* trigonal Sc5AlN6 [P-3m1], neutral oxygen at an interstitial site, 48-atom supercell, referenced to the pure elements: MACE-MPA-0 (machine-learned potential) E_f 0.84 eV
* hexagonal Y4ZnN3 [P6_3/mmc], neutral yttrium on the zinc site, 48-atom supercell, referenced to the pure elements: PBEsol E_f 0.75 eV
* monoclinic Ga8PAs4Sb3 [Cm], neutral vacancy on the antimony sublattice (site 3 of 3), 32-atom supercell, referenced to the pure elements: r2SCAN+D3(BJ)-ATM E_f 2.88 eV
* hexagonal AuInSn [P6_3mc], neutral vacancy on the indium sublattice, 24-atom supercell, referenced to the pure elements: PBEsol E_f 0.58 eV
* tetragonal MgSc2ZrO [P4/mmm], neutral vacancy on the scandium sublattice, 40-atom supercell, referenced to the pure elements: HSE06 (remark: doubtful: it includes the strain energy of another functional's geometry) E_f 1.59 eV
* Ag3In7Sn2 [P3m1], neutral In-on-Sn antisite (next to 3 Ag, 3 In and 6 Sn), 36-atom cell, from the pure elements: PBEsol E_f 0.10 eV
* hexagonal ScMn6GaGe5 [P-6m2], neutral manganese on the germanium site (site 3 of 4), 39-atom supercell, referenced to the pure elements: LDA (remark: doubtful: it includes the strain energy of another functional's geometry) E_f 2.58 eV
* tetragonal Mo7Ag [P4/mmm], neutral silver on the molybdenum site (site 3 of 3), Ag-rich environment, 32 atoms per supercell: HSE06 (remark: doubtful: it includes the strain energy of another functional's geometry) E_f 2.15 eV